{"compound": "hydroxylated (0001) surface of α-quartz SiO2 with 9.7 geminal silanol groups nm⁻²", "system": "etch step (*O)SiF3 + HF(g) → *OH + SiF4(g) (HF breaking the last Si-O back bond, with a neighbouring group of the surface as the proton's relay; once the site has reacted with 1 HF), 1.44 nm² cell", "method": "transition-state theory on ωB97M-V//r2SCAN+rVV10 with a CCSD(T) cluster correction", "remark": "r2SCAN+rVV10 missed its lab check on barriers; a higher saddle may lie on the way", "log10 of the rate in s⁻¹ at which a free site reacts over the barrier with the gas at 1 Torr, 25 °C": -10.3, "log10 of the rate in s⁻¹ at which a free site reacts over the barrier with the gas at 1 Torr, 250 °C": -5.4, "log10 of the rate in s⁻¹ at which a free site reacts over the barrier with the gas at 1 Torr, 600 °C": -2.7, "log10 k (k in s⁻¹) at 25 °C, starting from the adsorbed state": -7.5, "log10 k (k in s⁻¹) at 250 °C, starting from the adsorbed state": 0.6, "log10 k (k in s⁻¹) at 600 °C, starting from the adsorbed state": 4.9}
{"compound": "a-Si3N4 with 4.3 NH2/nm² and 4.3 NH/nm²", "system": "etch step (*N)3Si(NH2) + HF(g) → (*N)2SiF(NH2) + *NH (HF breaking the Si-N back bond), at the Si that starts bonded to N at 1.73, N at 1.73, N at 1.79 and N at 1.79 Å, whose 1.79 Å bond breaks, 1.16 nm² cell", "method": "transition-state theory on HSE06-D3(BJ)//r2SCAN+rVV10", "remark": "r2SCAN+rVV10 missed its lab check on barriers; its edge-sharing tetrahedra may be unusually reactive; one patch of a glass that a learned potential made; one site of one small amorphous model; the surface is metastable, as it has a lower form", "log base 10 of the number of barrier crossings per second per open site from the gas at 250 °C and 1 Torr": 0.7, "log base 10 of the number of barrier crossings per second per open site from the gas at 600 °C and 1 Torr": 1.2, "log₁₀ of the surface reaction rate constant k (s⁻¹) from the adsorbed state at 25 °C": -2.2, "log₁₀ of the surface reaction rate constant k (s⁻¹) from the adsorbed state at 250 °C": 3.7, "log₁₀ of the surface reaction rate constant k (s⁻¹) from the adsorbed state at 600 °C": 6.8}
{"compound": "Si(100)-(2×1) slab fully Cl-capped at the dimers, one Cl per dimer atom", "system": "etch step (*Ge)2SiCl2 + Cl2(g) → (*Ge)SiCl3 + *GeCl (Cl2 breaking the Si-Ge back bond; once the site has reacted with 1 Cl2; Ge in place of two of the site's Si neighbours), 1.18 nm² cell", "method": "transition-state theory on RPBE//r2SCAN+rVV10", "remark": "r2SCAN+rVV10 missed its lab check on barriers; a lower path may exist; includes the strain of a crowded layer", "log10 of the rate in s⁻¹ at which a free site reacts over the barrier with the gas at 1 Torr, 25 °C": -19.3, "log10 of the rate in s⁻¹ at which a free site reacts over the barrier with the gas at 1 Torr, 250 °C": -10.0, "log10 of the rate in s⁻¹ at which a free site reacts over the barrier with the gas at 1 Torr, 600 °C": -4.9}
{"compound": "clean Si(001)-(2×1)", "system": "reaction SiH2Cl2(g) → SiHCl2* + H* (dissociative adsorption) at neighbouring atoms of two dimers in one row (bare Ge and bare Ge), 2.36 nm² cell", "method": "transition-state theory on HSE06-D3(BJ)//r2SCAN+rVV10", "remark": "r2SCAN+rVV10 missed its lab check on barriers; a state with two lone dangling bonds may have a lower, spin-polarized form", "decadic logarithm of the rate per available site in 1/s, from the gas phase over the barrier, at 1 Torr and 400 °C": 1.5, "decadic logarithm of the rate per available site in 1/s, from the gas phase over the barrier, at 1 Torr and 600 °C": 1.5, "decadic logarithm of the rate per available site in 1/s, from the gas phase over the barrier, at 1 Torr and 800 °C": 1.5, "decadic logarithm of the rate per available site in 1/s, from the gas phase over the barrier, at 1 Torr and 1000 °C": 1.6, "log10 k (s⁻¹) for barrier crossing from the adsorbed state, 400 °C": 8.2, "log10 k (s⁻¹) for barrier crossing from the adsorbed state, 600 °C": 9.0}
{"compound": "Ge(001)-(2×1):H surface, apart from the reacting sites", "system": "reaction H2O(g) → OH* + H* (dissociative adsorption) at the two atoms of one dimer (bare Ge and bare Ge), 2.56 nm² cell", "method": "transition-state theory on RPBE//r2SCAN+rVV10", "remark": "r2SCAN+rVV10 missed its lab check on barriers", "decadic logarithm of the rate per available site in 1/s, from the gas phase over the barrier, at 1 Torr and 300 °C": -2.7, "decadic logarithm of the rate per available site in 1/s, from the gas phase over the barrier, at 1 Torr and 400 °C": -2.0, "decadic logarithm of the rate per available site in 1/s, from the gas phase over the barrier, at 1 Torr and 500 °C": -1.4}
{"compound": "adsorbate-free, TiO2-terminated (001) slab of tetragonal SrTiO3", "system": "etch step CF3I(g) → CF3 (on 1 O and 1 Ti) + I (on 1 Ti) (CF3I breaking its C-I bond), 1.21 nm² cell", "method": "transition-state theory on r2SCAN+rVV10", "remark": "not checked against measurements", "log10 of the rate in s⁻¹ at which a free site reacts over the barrier with the gas at 1 Torr, 25 °C": -23.3, "log10 of the rate in s⁻¹ at which a free site reacts over the barrier with the gas at 1 Torr, 250 °C": -12.9, "log10 of the rate in s⁻¹ at which a free site reacts over the barrier with the gas at 1 Torr, 600 °C": -7.2, "log10 k (k in s⁻¹) at 25 °C, starting from the adsorbed state": -20.7, "log10 k (k in s⁻¹) at 250 °C, starting from the adsorbed state": -6.5, "log10 k (k in s⁻¹) at 600 °C, starting from the adsorbed state": 1.1}
{"compound": "step-and-terrace 4H-SiC(0001) surface, H-covered, with a step height of one bilayer", "system": "reaction SiH2(g) + H* → SiH3* (insertion in a surface bond) at a surface C atom at a step's edge, 2.62 nm² cell", "method": "transition-state theory on rev-vdW-DF2//r2SCAN+rVV10", "remark": "not checked against measurements; a barrierless path may exist; a structure isn't fully relaxed", "decadic logarithm of the rate per available site in 1/s, from the gas phase over the barrier, at 1 Torr and 1100 °C": 1.2, "decadic logarithm of the rate per available site in 1/s, from the gas phase over the barrier, at 1 Torr and 1350 °C": 1.5, "decadic logarithm of the rate per available site in 1/s, from the gas phase over the barrier, at 1 Torr and 1600 °C": 1.8}
{"compound": "clean (110) face of InAs", "system": "reaction Al(CH3)3(g) → Al(CH3)2* + CH3* (dissociative adsorption; Al(CH3)2 goes to the As atom and CH3 to the In atom) at two bonded surface atoms (bare In and bare As), 1.57 nm² cell", "method": "transition-state theory on HSE06-D3(BJ)//r2SCAN+rVV10", "remark": "r2SCAN+rVV10 missed its lab check on barriers", "decadic logarithm of the rate per available site in 1/s, from the gas phase over the barrier, at 1 Torr and 700 °C": 4.2, "log10 k (s⁻¹) for barrier crossing from the adsorbed state, 400 °C": 9.0, "log10 k (s⁻¹) for barrier crossing from the adsorbed state, 550 °C": 9.7, "log10 k (s⁻¹) for barrier crossing from the adsorbed state, 700 °C": 10.2}